{"formula": "polar orthorhombic (Pca21) Hf₀.₅Zr₀.₅O₂ with Gd on 3.12% of the cation sites and Ta on 3.12% of the cation sites", "case": "mechanically free, single SQS configuration Hf₁₅Zr₁₅GdTaO₆₄, uniform polarization flip, spacer layers turn polar and polar layers turn into spacers", "xc": "DFT-LDA", "remark": "not checked against measurements", "reaction energy of polarization switching, E_final − E_initial, without dopant rearrangement [meV per formula unit]": -0.4, "c-axis spontaneous polarization, half the polarization change on switching [μC cm⁻²]": 56.2}
{"formula": "polar o-ZrO₂ with 3.12% of the cations replaced by Mg and 1.56% of the O sites left vacant as compensation", "case": "ε = -3% (biaxial), (001) film, Zr₃₁MgO₆₃ SQS supercell, uniform P reversal, oxygen moving across the cation planes via a Pbcm structure", "xc": "GGA-PBEsol", "remark": "not checked against measurements", "reaction energy of polarization switching, E_final − E_initial, without dopant rearrangement [meV per formula unit]": -0.1, "c-axis spontaneous polarization, half the polarization change on switching [μC cm⁻²]": 63.6}
{"formula": "polar orthorhombic (Pca21) ZrO₂ with Lu on 3.12% of the cation sites and Ta on 3.12% of the cation sites", "case": "mechanically free, single SQS configuration Zr₃₀LuTaO₆₄, uniform polarization flip, spacer layers turn polar and polar layers turn into spacers", "xc": "r2SCAN+rVV10", "remark": "not checked against measurements", "reaction energy of polarization switching, E_final − E_initial, without dopant rearrangement [meV per formula unit]": -0.1, "c-axis spontaneous polarization, half the polarization change on switching [μC cm⁻²]": 53.5}
{"formula": "polar orthorhombic (Pca21) ZrO2 with In on 12.5% of the cation sites and Ta on 12.5% of the cation sites", "case": "stress-free, one quasi-random Zr24In4Ta4O64 cell, uniform polarization reversal with the polar and spacer layers swapping roles", "xc": "GGA-PBEsol", "remark": "not checked against measurements", "reaction energy of polarization switching, E_final − E_initial, without dopant rearrangement [meV per formula unit]": 0.1, "c-axis spontaneous polarization, half the polarization change on switching [μC cm⁻²]": 53.5}
{"formula": "polar o-Hf₀.₅Zr₀.₅O₂ with 6.25% of the cations replaced by Y and 1.56% of the O sites left vacant as compensation", "case": "film orientation (001), biaxial strain +2%, one Hf₁₅Zr₁₅Y₂O₆₃ SQS, switching path: uniform, via tetragonal", "xc": "GGA-PBEsol", "remark": "not checked against measurements; the tetragonal structure is no minimum here, so the path may pass by others", "reaction energy of polarization switching, E_final − E_initial, without dopant rearrangement [meV per formula unit]": 13.4, "c-axis spontaneous polarization, half the polarization change on switching [μC cm⁻²]": 42.7}
{"formula": "polar orthorhombic (Pca21) HfO₂ with Y on 12.5% of the cation sites and Ta on 12.5% of the cation sites", "case": "mechanically free, single SQS configuration Hf₂₄Y₄Ta₄O₆₄, uniform polarization flip, spacer layers turn polar and polar layers turn into spacers", "xc": "DFT-LDA", "remark": "not checked against measurements", "reaction energy of polarization switching, E_final − E_initial, without dopant rearrangement [meV per formula unit]": -5.8, "c-axis spontaneous polarization, half the polarization change on switching [μC cm⁻²]": 55.8}
{"formula": "polar o-ZrO₂ with 6.25% of the cations replaced by Sc and 1.56% of the O sites left vacant as compensation", "case": "film orientation (111), biaxial strain -1%, one Zr₃₀Sc₂O₆₃ SQS, switching path: uniform, via tetragonal", "xc": "GGA-PBEsol", "remark": "not checked against measurements", "reaction energy of polarization switching, E_final − E_initial, without dopant rearrangement [meV per formula unit]": 2.6, "c-axis spontaneous polarization, half the polarization change on switching [μC cm⁻²]": 52.1}
{"formula": "Pca21-phase ZrO₂ with aluminum on 6.25% of its cation sites, 1.56% of its O sites vacant to compensate and a further 1.56% vacant without compensation", "case": "zero external stress, single Zr₃₀Al₂O₆₂ SQS cell, concerted ferroelectric switching via tetragonal geometry", "xc": "r²SCAN", "remark": "not checked against measurements", "reaction energy of polarization switching, E_final − E_initial, without dopant rearrangement [meV per formula unit]": 59.6, "c-axis spontaneous polarization, half the polarization change on switching [μC cm⁻²]": 46.3}
{"formula": "polar orthorhombic (Pca21) HfO₂ with Gd on 6.25% of the cation sites and Nb on 6.25% of the cation sites", "case": "zero external stress, single Hf₂₈Gd₂Nb₂O₆₄ SQS cell, concerted ferroelectric switching via tetragonal geometry", "xc": "DFT-LDA", "remark": "not checked against measurements", "reaction energy of polarization switching, E_final − E_initial, without dopant rearrangement [meV per formula unit]": -3.5, "c-axis spontaneous polarization, half the polarization change on switching [μC cm⁻²]": 56.4}
{"formula": "Pca21-phase ZrO₂ doped with 3.12% Y and 3.12% Ga (cation-site basis) and containing 1.56% compensating O vacancies (O-site basis)", "case": "zero external stress, single Zr₃₀YGaO₆₃ SQS cell, concerted ferroelectric switching via tetragonal geometry", "xc": "DFT-LDA", "remark": "not checked against measurements", "reaction energy of polarization switching, E_final − E_initial, without dopant rearrangement [meV per formula unit]": 20.1, "c-axis spontaneous polarization, half the polarization change on switching [μC cm⁻²]": 43.9}
{"formula": "polar o-ZrO₂ with 9.38% of the cations replaced by Mn and 4.69% of the O sites left vacant as compensation", "case": "zero external stress, single Zr₂₉Mn₃O₆₁ SQS cell, concerted ferroelectric switching via tetragonal geometry", "xc": "r2SCAN+rVV10", "remark": "not checked against measurements; a more distorted form of the stress-free polar phase is lower; an electronic state is unsure; the tetragonal structure is no minimum here, so the path may pass by others", "reaction energy of polarization switching, E_final − E_initial, without dopant rearrangement [meV per formula unit]": 9.8, "c-axis spontaneous polarization, half the polarization change on switching [μC cm⁻²]": 40.4}
{"formula": "o-HfO₂:Zr (Pca2₁, 75% of cations) with the dopants filling successive neighbouring cation planes stacked along [100]", "case": "uniform P → −P switching, polar ↔ spacer layer conversion, unstressed Zr₂₄Hf₈O₆₄ cell", "xc": "GGA-PBEsol", "remark": "not checked against measurements", "reaction energy of polarization switching, E_final − E_initial, without dopant rearrangement [meV per formula unit]": 0.1, "c-axis spontaneous polarization, half the polarization change on switching [μC cm⁻²]": 54.5}
{"formula": "polar orthorhombic (Pca21) Hf₀.₅Zr₀.₅O₂ with Sc on 12.5% of the cation sites and Ta on 12.5% of the cation sites", "case": "mechanically free, single SQS configuration Hf₁₂Zr₁₂Sc₄Ta₄O₆₄, uniform polarization flip, spacer layers turn polar and polar layers turn into spacers", "xc": "DFT-LDA", "remark": "not checked against measurements", "reaction energy of polarization switching, E_final − E_initial, without dopant rearrangement [meV per formula unit]": 1.0, "c-axis spontaneous polarization, half the polarization change on switching [μC cm⁻²]": 57.5}
{"formula": "wurtzite-type GaN with antimony substituted on 8.33% of the cation sites", "case": "no applied stress, one quasirandom Ga₄₄Sb₄N₄₈ supercell, single-domain homogeneous reversal by way of the h-BN-type structure", "xc": "GGA-PBEsol", "remark": "not checked against measurements", "reaction energy of polarization switching, E_final − E_initial, without dopant rearrangement [meV per formula unit]": 3.3, "c-axis spontaneous polarization, half the polarization change on switching [μC cm⁻²]": 130.7}
{"formula": "polar Pca2₁ ZrO₂ with cation-site Ga and anion-site F fractions of 3.12% and 1.56% respectively", "case": "mechanically free, single SQS configuration Zr₃₁GaO₆₃F, uniform polarization flip, spacer layers turn polar and polar layers turn into spacers", "xc": "DFT-LDA", "remark": "not checked against measurements", "reaction energy of polarization switching, E_final − E_initial, without dopant rearrangement [meV per formula unit]": 16.2, "c-axis spontaneous polarization, half the polarization change on switching [μC cm⁻²]": 53.3}
{"formula": "wurtzite AlN:Sc with 50% cation substitution and Sc columns running along the c axis", "case": "σ = 0, Al₂₄Sc₂₄N₄₈ cell, uniform +P → layered hexagonal → −P switching", "xc": "DFT-LDA", "remark": "not checked against measurements", "reaction energy of polarization switching, E_final − E_initial, without dopant rearrangement [meV per formula unit]": -0.1}
{"formula": "La-doped wurtzite AlN with La on 25% of cation sites, filling adjacent (0001) planes one after another", "case": "σ = 0, Al₃₆La₁₂N₄₈ cell, uniform +P → layered hexagonal → −P switching", "xc": "r2SCAN+rVV10", "remark": "not checked against measurements", "reaction energy of polarization switching, E_final − E_initial, without dopant rearrangement [meV per formula unit]": 0.7, "c-axis spontaneous polarization, half the polarization change on switching [μC cm⁻²]": 113.4}
{"formula": "polar o-HfO₂ with 18.8% of the cations replaced by Al and 4.69% of the O sites left vacant as compensation", "case": "mechanically free, single SQS configuration Hf₂₆Al₆O₆₁, uniform polarization flip, spacer layers turn polar and polar layers turn into spacers", "xc": "r2SCAN+rVV10", "remark": "not checked against measurements; the polar phase is strongly distorted", "reaction energy of polarization switching, E_final − E_initial, without dopant rearrangement [meV per formula unit]": 6.0, "c-axis spontaneous polarization, half the polarization change on switching [μC cm⁻²]": 28.0}
{"formula": "polar o-HfO₂ with 3.12% of the cations replaced by Ca and 1.56% of the O sites left vacant as compensation", "case": "film orientation (001), biaxial strain +3%, one Hf₃₁CaO₆₃ SQS, switching path: uniform, via tetragonal", "xc": "GGA-PBEsol", "remark": "not checked against measurements; the tetragonal structure is no minimum here, so the path may pass by others", "reaction energy of polarization switching, E_final − E_initial, without dopant rearrangement [meV per formula unit]": 9.5, "c-axis spontaneous polarization, half the polarization change on switching [μC cm⁻²]": 38.0}
{"formula": "polar orthorhombic (Pca21) ZrO2 with Ge on 6.25% of the cation sites", "case": "(001) film at +2% biaxial strain, one quasi-random Zr30Ge2O64 cell, uniform polarization reversal with the polar and spacer layers swapping roles", "xc": "DFT-LDA", "remark": "not checked against measurements", "reaction energy of polarization switching, E_final − E_initial, without dopant rearrangement [meV per formula unit]": 0.0, "c-axis spontaneous polarization, half the polarization change on switching [μC cm⁻²]": 40.1}
{"formula": "Pca21-phase Hf₀.₅Zr₀.₅O₂ doped with 3.12% Y and 3.12% Sc (cation-site basis) and containing 1.56% compensating O vacancies (O-site basis)", "case": "mechanically free, single SQS configuration Hf₁₅Zr₁₅YScO₆₃, uniform polarization flip, spacer layers turn polar and polar layers turn into spacers", "xc": "GGA-PBEsol", "remark": "not checked against measurements", "reaction energy of polarization switching, E_final − E_initial, without dopant rearrangement [meV per formula unit]": 18.0, "c-axis spontaneous polarization, half the polarization change on switching [μC cm⁻²]": 49.8}
{"formula": "polar o-HfO₂ with 6.25% of the cations replaced by Y and 1.56% of the O sites left vacant as compensation", "case": "mechanically free, single SQS configuration Hf₃₀Y₂O₆₃, uniform polarization flip, spacer layers turn polar and polar layers turn into spacers", "xc": "GGA-PBEsol", "remark": "not checked against measurements", "reaction energy of polarization switching, E_final − E_initial, without dopant rearrangement [meV per formula unit]": 16.7, "c-axis spontaneous polarization, half the polarization change on switching [μC cm⁻²]": 49.2}
{"formula": "polar o-ZrO₂ with 3.12% of the cations replaced by Ca and 1.56% of the O sites left vacant as compensation", "case": "film orientation (001), biaxial strain +1%, one Zr₃₁CaO₆₃ SQS, switching path: uniform, via tetragonal", "xc": "r²SCAN", "remark": "not checked against measurements", "reaction energy of polarization switching, E_final − E_initial, without dopant rearrangement [meV per formula unit]": 11.5, "c-axis spontaneous polarization, half the polarization change on switching [μC cm⁻²]": 43.1}
{"formula": "polar orthorhombic (Pca21) ZrO₂ with Lu on 12.5% of the cation sites and Ta on 12.5% of the cation sites", "case": "mechanically free, single SQS configuration Zr₂₄Lu₄Ta₄O₆₄, uniform polarization flip, spacer layers turn polar and polar layers turn into spacers", "xc": "GGA-PBEsol", "remark": "not checked against measurements", "reaction energy of polarization switching, E_final − E_initial, without dopant rearrangement [meV per formula unit]": -4.2, "c-axis spontaneous polarization, half the polarization change on switching [μC cm⁻²]": 54.1}